- rhombohedral LaFe [R3̄m, no. 166], (112̄0)-oriented surface, 3.9 Å thick: PBEsol+DMFT largest long-lived d-shell local moment in the paramagnetic state 0.669 μ_B, max. d-shell μ_inst 1.932 μ_B
- monoclinic Ba₂SrCaSe₄ [P2/m, no. 10], neutral interstitial barium, supercell of 32 atoms: HSE (remark: doubtful: the moment doesn't fit the electron count, so bands are partly filled on this k-mesh) theoretical largest E_g near the Fermi energy 2.416 eV, theoretical highest occupied to lowest unoccupied eigenvalue gap 0.000 eV, total spin moment per cell 1 μ_B, max. atomic spin moment m_s 0.133 μ_B
- IrRhZnSn, (110) film, approx. thickness 9 Å, Co instead of the outermost Ir: v2-sregTM magnetization M 0.1 μ_B/atom
- hexagonal BaNi₂Al₉ [P6/mmm, no. 191], silver on the nickel site, 1/4 substitution: LAK mean density of states in a window of roughly ±0.4 eV centred on E_F 0.348 states/eV per atom
- tetragonal Ru₂PtCuAl₂ [P4/mmm, no. 123], (110)-oriented surface, 8.5 Å thick: HSE (remark: doubtful: it includes the strain energy of another functional's geometry) surface formation energy 1.9 J/m2
- hexagonal Ta₅BGe₃ [P6₃/mcm, no. 193], neutral carbon interstitial defect, supercell of 36 atoms: BEEF-vdW mean density of states in a window of roughly ±0.4 eV centred on E_F 0.415 states/eV per atom
- La3Zn2Sn2 [Immm], (100) surface, 8.9 Å film: r²SCAN mean nearest-neighbour (NN) spacing 2.888 angstrom, slab thickness between the outermost nuclei 6.889 angstrom, separation of the closest pair of atoms 2.404 angstrom
- HfTaAl4 [F-43m], neutral Al vacancy, 24-atom cell: r²SCAN mean density of states in a window of roughly ±0.4 eV centred on E_F 0.301 states/eV per atom
- D022 VPd₃, niobium on the vanadium site, 1/8 substitution: r²SCAN mean density of states in a window of roughly ±0.4 eV centred on E_F 0.827 states/eV per atom, spin polarization near the Fermi level 35.40 %, max. atomic spin moment m_s 1.603 μ_B
- monoclinic zirconia (ZrO₂) [C2/m, no. 12], (010)-oriented surface, 11.8 Å thick: GGA-PBEsol electron affinity χ 2.7 eV; vs experimental value: ZrO2 (phase not stated): electron affinity 2.5 eV
- SnGe8C [R3m], (11-20) surface, 3.9 Å film: GGA-PBEsol mean density of states in a window of roughly ±0.2 eV centred on E_F 0.338 states/eV per atom
- orthorhombic titanium monotelluride (TiTe) [Pnma, no. 62], (110)-oriented surface, 9.7 Å thick: r2SCAN+rVV10 mean density of states in a window of roughly ±0.2 eV centred on E_F 0.842 states/eV per atom